Simulation summary

| Crystal | System | Method | Remark | Result |
|---|---|---|---|---|
| the reaction SiBr4* → SiBr3* + Br* on Si-terminated tetragonal MoSi2(112) | - | harmonic transition-state theory on r2SCAN+rVV10//rev-vdW-DF2 | the same calculation in rev-vdW-DF2 missed its lab check on barriers | log10 of the forward rate constant in s⁻¹ at 200 °C 7.1; log10 of the forward rate constant in s⁻¹ at 300 °C 8.2; log10 of the forward rate constant in s⁻¹ at 400 °C 9.0; log10 of the reverse rate coefficient in s⁻¹ per surface site at 300 °C, for unit coverages of the reacting species -7.3; base-10 logarithm of the reactive sticking coefficient at 300 °C -3.9 |
| the reaction SiH2OH* → SiH2* + OH* on Ru(0001) | - | harmonic transition-state theory on rev-vdW-DF2 | this method missed its lab check on barriers; a bond is so stretched that an adsorbate may be little more than its pieces; the barrier may be far too high, as the path may not begin at the reactant's lowest pose | log10 of the forward rate constant in s⁻¹ at 200 °C 0.1; log10 of the forward rate constant in s⁻¹ at 300 °C 2.2; log10 of the forward rate constant in s⁻¹ at 400 °C 3.6 |
| C–O bond cleavage in chemisorbed CO, leaving C and O adatoms on Ni(111) | - | harmonic transition-state theory on RPBE//rev-vdW-DF2 | - | log10 of the forward rate constant in s⁻¹ at 200 °C -20.4; log10 of the forward rate constant in s⁻¹ at 300 °C -14.7; log10 of the forward rate constant in s⁻¹ at 400 °C -10.7; log10 of the reverse rate coefficient in s⁻¹ per surface site at 300 °C, for unit coverages of the reacting species -0.5; base-10 logarithm of the reactive sticking coefficient at 300 °C -18.2 |
| decomposition of surface-bound SiH3Cl to surface-bound SiH2Cl and hydrogen adatom on Cu(111) | - | harmonic transition-state theory on RPBE//rev-vdW-DF2 | the reactant is unbound in this method, so this means little | log10 of the forward rate constant in s⁻¹ at 200 °C 13.0; log10 of the forward rate constant in s⁻¹ at 300 °C 13.1; log10 of the forward rate constant in s⁻¹ at 400 °C 13.1 |
| the reaction Ni(CH2CHCH2)2* + H* → Ni(CH2CHCH2)* + CH3CHCH2* on Al/Ni-terminated NiAl(110) | - | harmonic transition-state theory on optB88-vdW//rev-vdW-DF2 | the same calculation in rev-vdW-DF2 missed its lab check on barriers | base-10 logarithm of the per-site forward rate constant in s⁻¹ at 200 °C and unit coverages 7.6; base-10 logarithm of the per-site forward rate constant in s⁻¹ at 300 °C and unit coverages 8.8; base-10 logarithm of the per-site forward rate constant in s⁻¹ at 400 °C and unit coverages 9.6; log10 of the reverse rate coefficient in s⁻¹ per surface site at 300 °C, for unit coverages of the reacting species 2.4 |
| MoO2I2* + H* -> MoO2I* + HI* on Mo (110) | - | harmonic transition-state theory on rev-vdW-DF2 | this method missed its lab check on barriers; no saddle, and the path may rise further | base-10 logarithm of the per-site forward rate constant in s⁻¹ at 200 °C and unit coverages -10.3; base-10 logarithm of the per-site forward rate constant in s⁻¹ at 300 °C and unit coverages -6.1; base-10 logarithm of the per-site forward rate constant in s⁻¹ at 400 °C and unit coverages -3.1 |
| bond-breaking step N2H4* → NH2NH* + hydrogen adatom on rhodium (111) with a preadsorbed CH2CHCH2 density of 3.0 nm⁻² | surface cell area 1.01 nm² | harmonic transition-state theory on RPBE//rev-vdW-DF2 | - | log10 of the forward rate constant in s⁻¹ at 200 °C 4.3; log10 of the forward rate constant in s⁻¹ at 300 °C 5.6; log10 of the forward rate constant in s⁻¹ at 400 °C 6.6; log10 of the reverse rate coefficient in s⁻¹ per surface site at 300 °C, for unit coverages of the reacting species 4.8 |
| Al(CH3CH(CH2)CH3)3F* decomposition to Al(CH3CH(CH2)CH3)3* + F* on the Al termination of Al3Ta(110) | - | harmonic transition-state theory on rev-vdW-DF2 | this method missed its lab check on barriers | log10 of the forward rate constant in s⁻¹ at 200 °C 2.9; log10 of the forward rate constant in s⁻¹ at 300 °C 4.8; log10 of the forward rate constant in s⁻¹ at 400 °C 6.1; log10 of the reverse rate coefficient in s⁻¹ per surface site at 300 °C, for unit coverages of the reacting species 10.0 |
| Ti(NH2)Cl4* + H* → Ti(NH2)Cl3* + HCl* on TiN(100) (N/Ti termination) | - | harmonic transition-state theory on rev-vdW-DF2 | this method missed its lab check on barriers; only an estimate, as no saddle converged; a reactant or product has no intact minimum | base-10 logarithm of the per-site forward rate constant in s⁻¹ at 200 °C and unit coverages -3.0; base-10 logarithm of the per-site forward rate constant in s⁻¹ at 300 °C and unit coverages -0.1; base-10 logarithm of the per-site forward rate constant in s⁻¹ at 400 °C and unit coverages 2.0 |
| fragmentation of surface-bound Al(CH3CH(CH2)CH3)3Cl into Al(CH3CH(CH2)CH3)2Cl and CH3CH(CH2)CH3 adsorbates on the aluminum-terminated (110) face of Al3Ti | - | harmonic transition-state theory on optB88-vdW//rev-vdW-DF2 | the same calculation in rev-vdW-DF2 missed its lab check on barriers; no saddle, as the path falls straight to the products | log10 of the forward rate constant in s⁻¹ at 200 °C 9.5; log10 of the forward rate constant in s⁻¹ at 300 °C 10.1; log10 of the forward rate constant in s⁻¹ at 400 °C 10.5; log10 of the reverse rate coefficient in s⁻¹ per surface site at 300 °C, for unit coverages of the reacting species 8.2 |
| SiHCl2* → SiHCl* + Cl* on the Si-terminated NiSi2(111) surface | - | harmonic transition-state theory on optB88-vdW//rev-vdW-DF2 | the same calculation in rev-vdW-DF2 missed its lab check on barriers | log10 of the forward rate constant in s⁻¹ at 200 °C 4.0; log10 of the forward rate constant in s⁻¹ at 300 °C 5.5; log10 of the forward rate constant in s⁻¹ at 400 °C 6.5; log10 of the reverse rate coefficient in s⁻¹ per surface site at 300 °C, for unit coverages of the reacting species 5.0 |
| reaction Mo((CH3)3CN)2(NH2)* → Mo((CH3)3CNH)((CH3)3CN)(NH)* on Mo/N-terminated β-Mo2N(001) | - | harmonic transition-state theory on optB88-vdW//rev-vdW-DF2 | the same calculation in rev-vdW-DF2 missed its lab check on barriers; the program warned about an electronic state | log10 of the forward rate constant in s⁻¹ at 200 °C 0.4; log10 of the forward rate constant in s⁻¹ at 300 °C 2.7; log10 of the forward rate constant in s⁻¹ at 400 °C 4.4; 300 °C reverse rate constant, log10(k/s⁻¹) 4.0 |
| reaction SiCH3* + H* → CH4* + Si* on Si-terminated ZrSi2(021) (axes c < a < b) | - | harmonic transition-state theory on rev-vdW-DF2 | this method missed its lab check on barriers | base-10 logarithm of the per-site forward rate constant in s⁻¹ at 200 °C and unit coverages -11.6; base-10 logarithm of the per-site forward rate constant in s⁻¹ at 300 °C and unit coverages -7.3; base-10 logarithm of the per-site forward rate constant in s⁻¹ at 400 °C and unit coverages -4.2; log10 of the reverse rate coefficient in s⁻¹ per surface site at 300 °C, for unit coverages of the reacting species -4.2 |
| the reaction CoHCl* + H* → CoCl* + H2* on Al/Co-terminated CoAl(110) | - | harmonic transition-state theory on rev-vdW-DF2 | this method missed its lab check on barriers; the program warned about an electronic state; only an estimate, as no saddle converged | base-10 logarithm of the per-site forward rate constant in s⁻¹ at 200 °C and unit coverages 0.8; base-10 logarithm of the per-site forward rate constant in s⁻¹ at 300 °C and unit coverages 2.9; base-10 logarithm of the per-site forward rate constant in s⁻¹ at 400 °C and unit coverages 4.4; log10 of the reverse rate coefficient in s⁻¹ per surface site at 300 °C, for unit coverages of the reacting species 9.8 |
| reaction ScCl3* + Al* → ScCl2* + AlCl* on Al/Sc-terminated Al3Sc(111) precovered with 16.4 Al per nm² | surface cell area 1.16 nm² | harmonic transition-state theory on r2SCAN+rVV10//rev-vdW-DF2 | the same calculation in rev-vdW-DF2 missed its lab check on clean surfaces' barriers; the surface itself rearranges; the layer rearranges into a lower form than its reference; an adsorbed state may be short-lived; may be too fast, as any rise to the separated fragments isn't counted | base-10 logarithm of the per-site forward rate constant in s⁻¹ at 200 °C and unit coverages 4.4; base-10 logarithm of the per-site forward rate constant in s⁻¹ at 300 °C and unit coverages 5.9; base-10 logarithm of the per-site forward rate constant in s⁻¹ at 400 °C and unit coverages 7.0 |
| the reaction SiF3I* → SiF2I* + F* on Si-terminated C49-TiSi2(021) (axes a < c < b) | - | harmonic transition-state theory on RPBE//rev-vdW-DF2 | the path may rise further; only an estimate, as no saddle converged; the reactant is unbound in this method, so this means little | log10 of the forward rate constant in s⁻¹ at 200 °C 6.4; log10 of the forward rate constant in s⁻¹ at 300 °C 7.4; log10 of the forward rate constant in s⁻¹ at 400 °C 8.1 |
| the reaction CH2N(CH2)NH2* → CH2NCH2* + NH2* on Ir(111) | - | harmonic transition-state theory on rev-vdW-DF2 | this method missed its lab check on barriers | log10 of the forward rate constant in s⁻¹ at 200 °C 3.9; log10 of the forward rate constant in s⁻¹ at 300 °C 5.9; log10 of the forward rate constant in s⁻¹ at 400 °C 7.3; log10 of the reverse rate coefficient in s⁻¹ per surface site at 300 °C, for unit coverages of the reacting species -0.8 |
| reaction Ru(acac)3* → Ru(acac)2* + acac* on Al-terminated RuAl(100) | acac: acetylacetonate | harmonic transition-state theory on RPBE//rev-vdW-DF2 | the path may rise further; only an estimate, as no saddle converged | log10 of the forward rate constant in s⁻¹ at 200 °C 5.4; log10 of the forward rate constant in s⁻¹ at 300 °C 6.8; log10 of the forward rate constant in s⁻¹ at 400 °C 7.7; log10 of the reverse rate coefficient in s⁻¹ per surface site at 300 °C, for unit coverages of the reacting species -27.7; base-10 logarithm of the reactive sticking coefficient at 300 °C -7.6 |
| reaction Hf(N(CH3)2)2* → Hf(CH3NCH2)(N(CH3)2)* + H* on Hf/N-terminated HfN(100) | - | harmonic transition-state theory on rev-vdW-DF2 | this method missed its lab check on barriers; the program warned about an electronic state; the barrier may be too low, as DFT didn't follow the whole path | log10 of the forward rate constant in s⁻¹ at 200 °C 8.0; log10 of the forward rate constant in s⁻¹ at 300 °C 8.8; log10 of the forward rate constant in s⁻¹ at 400 °C 9.4; log10 of the reverse rate coefficient in s⁻¹ per surface site at 300 °C, for unit coverages of the reacting species 7.5 |
| bond cleavage in Ta(NH3)Br2* yielding Ta(NH3)Br* + Br* on ε-TaN(10-11) terminated by N atoms | - | harmonic transition-state theory on RPBE//rev-vdW-DF2 | - | log10 of the forward rate constant in s⁻¹ at 200 °C 12.4; log10 of the forward rate constant in s⁻¹ at 300 °C 12.4; log10 of the forward rate constant in s⁻¹ at 400 °C 12.5; log10 of the reverse rate coefficient in s⁻¹ per surface site at 300 °C, for unit coverages of the reacting species 8.2 |
| the reaction Rh(cyclo[CCHCHCHCH])(CO)2* → Rh(CO)2* + cyclo[CCHCHCHCH]* on Al/Rh-terminated RhAl(110) | - | harmonic transition-state theory on RPBE//rev-vdW-DF2 | the barrier may be too low, as DFT didn't follow the whole path | log10 of the forward rate constant in s⁻¹ at 200 °C 5.8; log10 of the forward rate constant in s⁻¹ at 300 °C 7.2; log10 of the forward rate constant in s⁻¹ at 400 °C 8.3; log10 of the reverse rate coefficient in s⁻¹ per surface site at 300 °C, for unit coverages of the reacting species 6.1 |
| TaCl2* → TaCl* + Cl* on the Si-terminated TaSi2(10-12) surface | - | harmonic transition-state theory on RPBE//rev-vdW-DF2 | - | log10 of the forward rate constant in s⁻¹ at 200 °C 12.0; log10 of the forward rate constant in s⁻¹ at 300 °C 12.1; log10 of the forward rate constant in s⁻¹ at 400 °C 12.2; log10 of the reverse rate coefficient in s⁻¹ per surface site at 300 °C, for unit coverages of the reacting species 10.8 |
| the reaction SiI2N(C(CH3)(NCH(CH3)2))(CH(CH3)2)* → iPr-amd* + SiI2* on Ni-terminated δ-Ni2Si(100) (axes b < a < c) | iPr-amd: N,N'-diisopropylacetamidinate | harmonic transition-state theory on RPBE//rev-vdW-DF2 | - | log10 of the forward rate constant in s⁻¹ at 200 °C 7.9; log10 of the forward rate constant in s⁻¹ at 300 °C 8.7; log10 of the forward rate constant in s⁻¹ at 400 °C 9.2 |